Computed values

When CaIrPtAl2 (space group P4/nmm) is calculated with r²SCAN, the calcium 3d density of states at the Fermi energy per eV per calcium atom is 0.25, the iridium 5d density of states at the Fermi energy per eV per iridium atom is 0.25, the platinum 5d density of states at the Fermi energy per eV per platinum atom is 0.19 and the aluminum 3p density of states at the Fermi energy per eV per aluminum atom is 0.39.

We ran r²SCAN on Mo2Fe (space group I4/mcm) and found that its molybdenum 4d density of states at the Fermi energy per eV per molybdenum atom is 0.98 and its iron 3d density of states at the Fermi energy per eV per iron atom is 0.92.

We ran r²SCAN on ZrVPt6 (space group P4/mmm) and found that its zirconium 4d density of states at the Fermi energy per eV per zirconium atom is 0.13, its vanadium 3d density of states at the Fermi energy per eV per vanadium atom is 0.90 and its platinum 5d density of states at the Fermi energy per eV per platinum atom is 0.41.

We ran r²SCAN on MgNb2Ru5B2 (space group P4/mbm) and found that its niobium 4d density of states at the Fermi energy per eV per niobium atom is 0.54, its ruthenium 4d density of states at the Fermi energy per eV per ruthenium atom is 0.71 and its boron 2p density of states at the Fermi energy per eV per boron atom is 0.094.

When Au2Zn2In (space group I4/mmm) is calculated with r²SCAN, the gold 5d density of states at the Fermi energy per eV per gold atom is 0.073, the zinc 3d density of states at the Fermi energy per eV per zinc atom is 0.006, the indium 5s density of states at the Fermi energy per eV per indium atom is 0.19 and the indium 5p density of states at the Fermi energy per eV per indium atom is 0.47.

When CaMg2Pt2 (space group P4/mbm) is calculated with r²SCAN, the calcium 3d density of states at the Fermi energy per eV per calcium atom is 0.43 and the platinum 5d density of states at the Fermi energy per eV per platinum atom is 0.12.

When Ba2GeTeSe5 (space group Cmc21) is calculated with r²SCAN+rVV10, the barium 5d density of states at the Fermi energy per eV per barium atom is 0.030, the germanium 4s density of states at the Fermi energy per eV per germanium atom is 0.097, the germanium 4p density of states at the Fermi energy per eV per germanium atom is 0.099, the tellurium 5s density of states at the Fermi energy per eV per tellurium atom is 0.007, the tellurium 5p density of states at the Fermi energy per eV per tellurium atom is 0.27 and the selenium 4p density of states at the Fermi energy per eV per selenium atom is 0.087.

When SrAs2 (space group P21/m) is calculated with r²SCAN+rVV10, the strontium 4d density of states at the Fermi energy per eV per strontium atom is 0.021, the arsenic 4s density of states at the Fermi energy per eV per arsenic atom is 0.007 and the arsenic 4p density of states at the Fermi energy per eV per arsenic atom is 0.053.

We ran r²SCAN on Mg7Al (space group I4/mmm) and found that its aluminum 3p density of states at the Fermi energy per eV per aluminum atom is 0.53.

When BaSc4Al5 (space group P4/mmm) is calculated with r²SCAN, the barium 5d density of states at the Fermi energy per eV per barium atom is 0.69, the scandium 3d density of states at the Fermi energy per eV per scandium atom is 0.64 and the aluminum 3p density of states at the Fermi energy per eV per aluminum atom is 0.27.

We ran r²SCAN on TbMnB4 (space group Pbam) and found that its terbium 5d density of states at the Fermi energy per eV per terbium atom is 0.22, its manganese 3d density of states at the Fermi energy per eV per manganese atom is 0.80 and its boron 2p density of states at the Fermi energy per eV per boron atom is 0.11.

When LaMgCu (space group P-62m) is calculated with r²SCAN, the lanthanum 5d density of states at the Fermi energy per eV per lanthanum atom is 1.50, the lanthanum 4f density of states at the Fermi energy per eV per lanthanum atom is 0.18 and the copper 3d density of states at the Fermi energy per eV per copper atom is 0.075.

When CaAg2Al5 (space group Immm) is calculated with r²SCAN, the calcium 3d density of states at the Fermi energy per eV per calcium atom is 0.21, the silver 4d density of states at the Fermi energy per eV per silver atom is 0.043 and the aluminum 3p density of states at the Fermi energy per eV per aluminum atom is 0.25.

When Sc5AlSn3 (space group P63/mcm) is calculated with r²SCAN, the scandium 3d density of states at the Fermi energy per eV per scandium atom is 1.17, the aluminum 3p density of states at the Fermi energy per eV per aluminum atom is 0.65, the tin 5s density of states at the Fermi energy per eV per tin atom is 0.018 and the tin 5p density of states at the Fermi energy per eV per tin atom is 0.23.

We ran r²SCAN on V2WMo (space group F-43m) and found that its vanadium 3d density of states at the Fermi energy per eV per vanadium atom is 1.10, its tungsten 5d density of states at the Fermi energy per eV per tungsten atom is 0.40 and its molybdenum 4d density of states at the Fermi energy per eV per molybdenum atom is 0.43.

We ran r²SCAN on HfTiNbAu (space group P4mm) and found that its hafnium 5d density of states at the Fermi energy per eV per hafnium atom is 0.84, its titanium 3d density of states at the Fermi energy per eV per titanium atom is 1.29, its niobium 4d density of states at the Fermi energy per eV per niobium atom is 0.92 and its gold 5d density of states at the Fermi energy per eV per gold atom is 0.16.